DFT results

Task: estimate the rev-vdW-DF2 result for the band of the bend of OH bonded to In and Zn (the lower in wavenumber of 2 such; one mode per cell) at the reacting site after the step O-H* + O-AlMe2* → (O)2AlMe* + CH4 (earlier: AlMe3 monomer binds at O-H and loses Me as CH4) on a-InGaZnO4 (6.9 OH/nm²) (cell covering 1.2 square nanometres) (remark: such values missed their lab check in r2SCAN+rVV10; one small patch, and a learned potential made the glass; the product may have lower forms; less sure, as it couples to atoms that were held).
Answer: harmonic wavenumber 669 cm-1

Task: estimate the r2SCAN+rVV10 result for the reaction H2O(g) → O(surface) + H2(g) on initially bare Si0.5Ge0.5(100), with buckled dimers (p(2×2)), after adsorbing 19.6 O per nm² (1.23 nm² cell) (remark: this method missed its lab check on metals; a rebuilt layer, which a real surface needn't reach; one random arrangement of the alloy).
Answer: mean reaction energy (from zero up to this coverage) -1.62 eV

Task: estimate the HSE06 hybrid DFT result for a Ta_{i} center in wurtzite gallium(III) nitride (space group P63mc, hexagonal) (defect charge of +3).
Answer: distance from Ta to N (the 2 nearest N) 1.96 Å, distance from Ta to N (the 3rd nearest N) 2.01 Å, distance from Ta to N (the 4th nearest N) 2.33 Å and distance from Ta to Ga (the nearest Ga) 2.42 Å

Q: What does optB88-vdW//rev-vdW-DF2 give for an adlayer of IrCp on Ir(100) (1.86 nm² of surface per periodic cell) (remark: not checked against measurements)?
A: The mean formation energy per adsorbate (0.5 per nm², against Ir(s), CH4(g) and H2(g)) is 3.84 eV, the mean formation energy per adsorbate (1.1 per nm², against Ir(s), CH4(g) and H2(g)) is 3.90 eV, the mean formation energy per adsorbate (1.6 per nm², against Ir(s), CH4(g) and H2(g)) is 3.95 eV, the mean formation energy per adsorbate (2.1 per nm², against Ir(s), CH4(g) and H2(g)) is 3.97 eV, the mean formation energy per adsorbate (2.7 per nm², against Ir(s), CH4(g) and H2(g)) is 4.02 eV and the mean formation energy per adsorbate (3.2 per nm², against Ir(s), CH4(g) and H2(g)) is 4.28 eV.

Task: estimate the r2SCAN meta-GGA result for F trapped at a vacancy of N in VN (vanadium mononitride) (space group P-6m2, hexagonal) (F coordinated by 6 V and 8 N).
Answer: shortest F-V distance 2.13 Å, shortest F-N distance 2.62 Å and distance of F from the nearest ideal N site (a vacated one) 0.00 Å

Task: estimate the rev-vdW-DF2 result for the surface step Mo(CO)6* → Mo(CO)5* + CO* on Si-terminated tetragonal MoSi2(112) with a preadsorbed I coverage of 4.8 nm⁻² (1.65 nm² of surface per periodic cell).
Answer: Mo-O distance in the transition state (breaking bond) 2.92 Å, magnitude of the transition state's imaginary frequency (rigid slab) 41 cm-1, net Bader charge on the adsorbate in the transition state -0.63 e and zero-point correction to the forward barrier -0.03 eV

Task: estimate the r2SCAN+rVV10 result for 4H polytype SiC(11-20), adsorbed Br coverage 14.9 nm⁻² on the initially clean surface (simulation cell with a 1.07 nm² cross-section parallel to the surface) (remark: a rebuilt layer, which a real surface needn't reach).
Answer: mean Bader charge (added Br bonded to 1 Si) -0.68 e and mean Br-Si bond length (added Br bonded to 1 Si) 2.215 Å

Task: estimate the RPBE//r2SCAN+rVV10 result for the reaction O-H* + Ti(NMe2)4 → O-Ti(NMe2)3* + HNMe2 (first ligand exchange) on hydroxylated rutile-SnO2(110) carrying 4.7 terminal OH nm⁻² and 4.7 bridging OH nm⁻² (cell cross-section 1.29 nm² parallel to the surface) (remark: not checked against measurements; sensitive to the slab's thickness).
Answer: reaction energy (from the separated reactants to the separated products) -0.05 eV, reaction energy (from the separated reactants to the adsorbed products, before desorption) 0.53 eV and desorption energy of the gaseous product -0.59 eV

Q: What does r2SCAN + T-matrix and Boltzmann transport give for a C_{Be} center in bromellite (beryllia) (charge state -2, off-site C (interstitial–vacancy-like), free-carrier scattering neglected, defect concentration 1×10²⁰ cm⁻³) (remark: this method missed its lab check on dopants that give free carriers)?
A: The mean phonon-defect scattering rate from the mass change alone (3 THz) is 0.0054 ns⁻¹, the mean phonon-defect scattering rate from the mass change alone (4 THz) is 0.018 ns⁻¹, the mean phonon-defect scattering rate from the mass change alone (6 THz) is 0.10 ns⁻¹, the mean phonon-defect scattering rate from the mass change alone (8 THz) is 0.40 ns⁻¹, the mean phonon-defect scattering rate from the mass change alone (12 THz) is 3.3 ns⁻¹ and the mean phonon-defect scattering rate from the mass change alone (16 THz) is 3.6 ns⁻¹.

Q: What does HISS give for an O vacancy with added N near the interface of amorphous Al2O3 on amorphous InGa3Zn2O8 (5.2 Å into the amorphous Al2O3 from interface 1) (remark: one site in one model; a metastable level in HSE06; the defect moves or rebonds away from this site; includes a wider rearrangement of the stack; the same calculation in HSE06 missed its lab check)?
A: The transition level above valence band of amorphous InGa3Zn2O8 (+5/+4) is 2.63 eV.

Q: What does transition-state theory on HSE06-D3(BJ)//r2SCAN+rVV10 give for the reaction PH2C(CH3)3(g) → PHC(CH3)3* + H* (dissociative adsorption; PHC(CH3)3 goes to the In atom and H to the Sb atom) at two bonded surface atoms (bare In and bare Sb) on InSb(110) surface without adsorbates (cell cross-section 1.80 nm² parallel to the surface) (remark: r2SCAN+rVV10 missed its lab check on barriers)?
A: The log10 of the rate constant of crossing the barrier in s⁻¹ (from the adsorbed state, 300 °C) is -0.9, the log10 of the rate constant of crossing the barrier in s⁻¹ (from the adsorbed state, 400 °C) is 1.1 and the log10 of the rate constant of crossing the barrier in s⁻¹ (from the adsorbed state, 500 °C) is 2.7.

Q: What does TASK on r2SCAN geometries give for heavily selenium-doped 3C-SiC (F-43m, doping concentration 1.5×10²¹ cm⁻³, 3.12% C-site substitution) (periodic dopants in charge state q = 0, undoped lattice parameters from r2SCAN, w/o SOC) (remark: the same calculation in HSE06 missed its lab check)?
A: The calculated change in the band gap on doping (between the host-like band edges) is -0.161 eV.

Task: estimate the HSE06 hybrid DFT result for Sn on Si's site near the interface of Si4O5N2 on Si(001) (1.2 Å into the amorphous Si4O5N2 from interface 2, at a site bonded to 1 N + 3 O) (remark: one site in one model; one charge is only metastable; includes a wider rearrangement of the stack; this method missed its lab check; includes rebonding).
Answer: mass-weighted displacement ΔQ between the charge states (0/-2) 7.4 amu^½ Å

Task: estimate the r2SCAN on HSE06 geometries result for a Tc_{Ti} center in rutile titania (charge +1, spin 1, about C2 symmetry, nucleus: Tc with 6 O at 1.85 to 2.04 Å, part of the defect and with the most spin).
Answer: net spin on the atom (in its Voronoi cell) 1.493 electrons

Q: What does HSE06 hybrid DFT give for C_{Ge}–C_{Ge} in diamond-cubic germanium (space group Fd-3m, cubic) (total spin moment of 0 μB in the -2 charge state and 1 μB in the -3 charge state, with a metastable structure in the -2 charge state) (remark: the pair isn't bound at some charges)?
A: The transition level above valence band (-2/-3) is 0.67 eV and the transition level below conduction band (-2/-3) is 0.12 eV.

Q: What does HSE06-D3(BJ)//r2SCAN+rVV10 give for the etch step CH3F(g) → CH3 (on 1 O) + F (on 3 Y) (CH3F breaking its C-F bond) on bare bixbyite Y2O3(111) (1.94 nm² cell) (remark: not checked against measurements)?
A: The activation barrier (from the adsorbed state) is 1.79 eV, the transition-state energy (relative to the separated reactants) is 1.08 eV and the reverse barrier is 4.00 eV.

Q: What does PBE0-D3(BJ)//ωB97X-D3(BJ) give for the gas-phase abstraction Ti(N(CH3)2)2Cl2 + SiH3 → Ti(N(CH3)2)2Cl + SiH3Cl (remark: the same calculation in ωB97M-V missed its lab check on activation energies)?
A: The activation enthalpy at 298 K (from separated reactants, doublet path) is -4.9 kJ/mol.

Q: What does r2SCAN+rVV10 on rescaled r2SCAN geometries give for S trapped at a vacancy of C in WC (tungsten monocarbide) (space group P-6m2, hexagonal) (S neighboring 6 W and 8 C, vacancy creation included, reference states: S2(g) for added S, elemental carbon for removed C) (remark: not checked against measurements)?
A: The solution energy (without zero-point energy) is 0.02 eV and the solution energy (with zero-point energy from r2SCAN) is 0.09 eV.

Q: What does HSE06 hybrid DFT give for N_{O}–Hf_{Zr} in m-zirconium oxide (charge +2, spin 1/2, on the O site with 3 Zr at a mean 2.09 Å, about C1 symmetry, nucleus: N with 1 O at 1.38 Å, 1 Zr at 2.16 Å and 1 Hf at 2.24 Å, part of the defect and with the most spin)?
A: The principal ¹⁴N hyperfine value (smallest in size) is -5.62 MHz, the principal ¹⁴N hyperfine value (middle in size) is -8.37 MHz, the principal ¹⁴N hyperfine value (largest in size) is 113 MHz and the core-polarization part of the isotropic ¹⁴N hyperfine coupling is -39.9 MHz.

Task: estimate the rev-vdW-DF2//r2SCAN+rVV10 result for acetic acid adsorbed on Si(100)-(2×1), with one Br on each dimer atom (not dissociated, surface concentration 0.85E14 cm-2) (remark: not checked against measurements).
Answer: adsorption energy (negative if bound) -0.26 eV

Q: What does r2SCAN ΔSCF on r2SCAN+rVV10 geometries give for an O atom (bonded to H and C, and to La of the surface; donating an H bond to O) of intact adsorbed acetylacetone (enol) on (0001) face of hexagonal-phase La2O3 after hydroxylation, with OH at an areal density of 10.0 nm⁻² (adsorbed at a surface density of 0.83 × 10¹⁴ per cm²) (remark: its lab check passed, but had no case like this; one of several forms of this termination; the surface is metastable, as it has a lower form; the substrate's O line converged slowly; at best metastable, as a reacted form is lower; a bond of the surface opens)?
A: The initial-state part of the O 1s shift (relative to the substrate's own line) is 1.99 eV.

Q: What does PBEsol ΔSCF on r2SCAN+rVV10 geometries give for a Cl atom (bonded to Mo) of intact adsorbed MoO2Cl2 on clean In2O3(111) (bixbyite, space group Ia-3) (adsorbed at a surface density of 0.56 × 10¹⁴ per cm²) (remark: its lab check passed, but had no case like this; at best metastable, as a reacted form is lower; less sure, as electrons probably drifted into a level that the hole pulls down)?
A: The core-level Cl 2p3/2 binding energy (from the vacuum level of the adsorbate-free surface, calibrated to one measured line) is 204.25 eV.

Task: estimate the PW6B95-D3(BJ)//ωB97X-D3(BJ) result for the pre-reaction complex of the gas-phase protolysis NbBr5 + CH3CH(CH3)OH → Nb(CH3CH(CH3)O)Br4 + HBr (multiplicity: singlet) (remark: not checked against measurements).
Answer: enthalpy at 298 K relative to the separated reactants -83.2 kJ/mol

Q: What does HSE06 hybrid DFT give for strontium and niobium co-doped HfO2, monoclinic P21/c polymorph, 6.25% and 12.5% of cation sites respectively (fully relaxed Hf26Nb4Sr2O64 supercell, one special quasi-random structure) (remark: not checked against measurements)?
A: The shortest edge of the pseudocubic cell is 5.148 Å, the middle edge of the pseudocubic cell is 5.190 Å and the longest edge of the pseudocubic cell is 5.311 Å.